With PBE, we obtain for AlCoLa2O6 in #123 (at 4 GPa) (remark: doubtful) a density of states within about 0.2 eV of the Fermi energy of 0.198 states/eV per atom, a maximum local spin moment of 0.000 μB and a spin polarization around the Fermi energy of -22.31 %. Calculations on an ultrathin sheet of VSe2 (-0.5% uniaxial strain along the shortest lattice vector) with PBEsol (remark: not the ground state; doubtful) yield a density of states within about 0.2 eV of the Fermi energy of 0.739 states/eV per atom, a spin polarization around the Fermi energy of -10.98 % and a maximum local spin moment of 0.238 μB.